Simulation summary

Q: What does GGA-PBEsol give for HfO2:Ce (Pca2₁, Ce on 6.25% of cation sites) (film orientation (111), biaxial strain -3%, one Hf30Ce2O64 SQS, switching path: uniform, polar ↔ spacer layer swap) (remark: the same calculation in r2SCAN+rVV10 missed its lab check; real films switch at far lower fields)?
A: The intrinsic coercive field for forward switching, from the steepest slope of the energy path is 7.9 MV/cm and the intrinsic switching field from the maximum slope of the energy path, backward is 8.0 MV/cm.

Q: What does optB88-vdW//r2SCAN+rVV10 give for the reaction Mo(cht)(CO)3 → C10H7MoO3* + H* (by C-H scission, on the surface's metal atoms; Mo(cht)(CO)3 = tricarbonyl(cycloheptatriene)molybdenum) at a full inhibitor layer of butanethiol (bound by BuSH → C4H9S* + ½ H2; 5.6 per nm²), less one molecule per cell, on clean TiN (100) facet (1.78 nm² surface unit cell) (remark: not checked against measurements; from a constrained structure, not a true saddle; the inhibitors move aside, over an unknown barrier; the reference layer relaxed to a lower form)?
A: The transition-state level, with the zero of energy at the separated reactants is 2.75 eV, the energy barrier with respect to the adsorbed state is 3.48 eV and the TS energy on the inhibited surface relative to that on the uninhibited surface, each at its best site is 3.20 eV.

Q: What does HSE06 on r2SCAN geometries give for a Zn atom (neighbours O at 1.85, 1.93 and 1.96 Å; nearest metal Ga at 2.73 Å; 2.16 Å from the defect) at an O vacancy (charge +1; the missing O was bonded to 4 Zn; nearest metals Zn at 1.8 Å, Zn at 2.0 Å, Zn at 2.2 Å, Zn at 2.7 Å and Zn at 3.6 Å) in a-GaZnO (Ga:Zn = 1:5) (remark: a learned potential made the glass; this form is never the stable one in HSE06)?
A: The l = 0 component of the spin population in the atom's PAW augmentation sphere is 0.004 electrons, the np↑ − np↓ within the atomic PAW sphere is 0.010 electrons and the d spin density integrated over the atom's PAW sphere is 0.006 electrons.

Q: What does r2SCAN+rVV10 give for the short-circuited W(110)/Pca2_1-Hf0.5Zr0.5O2(001)/W(110) heterostructure (8 cation planes thick, ordered alloy, bcc W strained to fit the film, abrupt single-domain model, polarization counted from cubic fluorite, with Ta in place of all the outermost cations and 1/2 O added for each outermost cation at its top interface, polarized away from the top interface) (remark: not checked against measurements)?
A: The out-of-plane polarization at the film center normalized to the bulk value is 100 %.